Calculated properties

Crystal  Symmetry  Theory  Result
Fe$_3$Ni$_3$Sb$_4$  P$\bar{4}$m2, tetragonal  r²SCAN+rVV10  energy of formation 0.03 eV/atom
NiHf$_2$Te$_2$  P$\bar{3}$m1, trigonal  r²SCAN+rVV10  net moment 0.00 μB/atom